First-principles data

## FeMo4Nb5 in P4/mmm
SevenNet-l3i5 (machine-learned potential) results
lowest optical phonon frequency at Γ (imaginary shown as negative): 40.90 1/cm

## BeSnPbSe3 in P2_1/m
PBE0 results
computed minimum direct band gap: 2.420 eV